{"compound": "LiPtAl2", "space_group": "Fm-3m, cubic", "method": "r2SCAN+rVV10", "theoretical density [g/cm^3]": 7.74, "energy relative to competing phases [meV per atom]": -28, "cohesive energy [eV per atom]": 4.67, "N(EF) [per eV per atom]": 0.23}
{"compound": "NaLi3SiO4", "space_group": "P1, triclinic", "method": "r2SCAN meta-GGA", "theoretical density [g/cm^3]": 2.50, "energy relative to competing phases [meV per atom]": 37, "cohesive energy [eV per atom]": 4.90}